First-principles data

## InSnO3 (space group No. 162)
SevenNet-l3i5 (machine-learned potential) results
G_VRH: 22.04 GPa
E_Hill: 59.78 GPa
elastic constant C11: 137.5 GPa
elastic constant C12: 56.67 GPa
elastic constant C13: 41.02 GPa
elastic constant C33: 89.70 GPa

## In3Se2S (space group P3m1), at 3 GPa
r2SCAN+D3(BJ) results
G_VRH: 22.13 GPa
E_Hill: 57.72 GPa
elastic constant C11: 89.28 GPa
elastic constant C12: 37.13 GPa
elastic constant C13: 30.25 GPa

## FeAl4 (space group No. 87)
PET-OMat-S (machine-learned potential) results
G_VRH: 46.05 GPa
E_Hill: 122.1 GPa
elastic constant C11: 184.8 GPa
elastic constant C12: 73.83 GPa
elastic constant C13: 92.56 GPa
elastic constant C33: 165.2 GPa

## Au2CdSiTe4 (space group No. 121)
DFT (PBEsol) results
G_VRH: 16.34 GPa
E_Hill: 44.60 GPa
elastic constant C11: 69.33 GPa
elastic constant C12: 48.37 GPa
elastic constant C13: 48.36 GPa
elastic constant C33: 64.51 GPa

## CsAcS2 (space group P63/mmc)
DFT (PBEsol) results
G_VRH: 19.01 GPa
E_Hill: 48.67 GPa
elastic constant C11: 67.26 GPa
elastic constant C12: 26.43 GPa
elastic constant C13: 22.15 GPa

## MgZn3S2Se2 (space group Pmm2)
DFT (PBEsol) results
G_VRH: 25.95 GPa
E_Hill: 68.84 GPa
Poisson's ratio (Hill): 0.326
isotropic aggregate V_P: 4.863 km s⁻¹
S-wave velocity of the polycrystalline material: 2.470 km s⁻¹

## wurtzite SiGe (space group P63mc)
DFT-LDA results
G_VRH: 62.16 GPa
E_Hill: 150.3 GPa
elastic constant C11: 179.4 GPa
elastic constant C12: 46.50 GPa
elastic constant C13: 29.32 GPa

## TaCo5Al4 (space group No. 123)
PET-OMat-S (machine-learned potential) results
G_VRH: 98.00 GPa
E_Hill: 249.5 GPa
elastic constant C11: 282.5 GPa
elastic constant C12: 129.5 GPa
elastic constant C13: 136.7 GPa
elastic constant C33: 277.1 GPa

## VFeIr2 (space group No. 47)
SevenNet-0 (machine-learned potential) results
G_VRH: 57.30 GPa
E_Hill: 159.1 GPa
Poisson's ratio (Hill): 0.389
isotropic aggregate V_P: 4.577 km s⁻¹
S-wave velocity of the polycrystalline material: 1.954 km s⁻¹
Debye temperature from elastic wave velocities: 275.5 K

## ZnMnSi (space group No. 129)
SevenNet-0 (machine-learned potential) results
remark: not the ground state
G_VRH: 19.62 GPa
E_Hill: 55.11 GPa
elastic constant C11: 117.9 GPa
elastic constant C12: 59.71 GPa
elastic constant C13: 91.97 GPa
elastic constant C33: 204.1 GPa

## LiIrGe2O6 (space group No. 146)
MACE-MPA-0 (machine-learned potential) results
G_VRH: 53.98 GPa
E_Hill: 142.8 GPa
elastic constant C11: 243.0 GPa
elastic constant C12: 102.3 GPa
elastic constant C13: 83.97 GPa
elastic constant C33: 194.7 GPa

## ordered ZrMoSi0.25Ge0.75 (space group No. 6)
PET-OMAD-S (machine-learned potential) results
G_VRH: 95.84 GPa
E_Hill: 241.2 GPa
Poisson's ratio (Hill): 0.259
isotropic aggregate V_P: 6.014 km s⁻¹
S-wave velocity of the polycrystalline material: 3.431 km s⁻¹
Debye temperature from elastic wave velocities: 442.3 K

## RhGe4 (space group P3121)
r2SCAN meta-GGA results
G_VRH: 54.55 GPa
E_Hill: 140.2 GPa
elastic constant C11: 173.3 GPa
elastic constant C12: 78.77 GPa
elastic constant C13: 68.66 GPa
elastic constant C33: 201.9 GPa

## ZrCo2Sb2 (space group P-3m1)
MACE-MPA-0 (machine-learned potential) results
G_VRH: 15.88 GPa
E_Hill: 45.47 GPa
elastic constant C11: 162.2 GPa
elastic constant C12: 89.59 GPa
elastic constant C13: 82.88 GPa
elastic constant C33: 161.6 GPa

## BaLaPt4 (space group F-43m)
MACE-MPA-0 (machine-learned potential) results
G_VRH: 35.65 GPa
E_Hill: 96.88 GPa
elastic constant C11: 150.8 GPa
elastic constant C12: 96.11 GPa
elastic constant C44: 42.57 GPa
Poisson's ratio (Hill): 0.359

## Rh2CoPb (space group No. 139)
SevenNet-l3i5 (machine-learned potential) results
G_VRH: 41.70 GPa
E_Hill: 115.0 GPa
elastic constant C11: 205.2 GPa
elastic constant C12: 115.4 GPa
elastic constant C13: 146.8 GPa
elastic constant C33: 212.6 GPa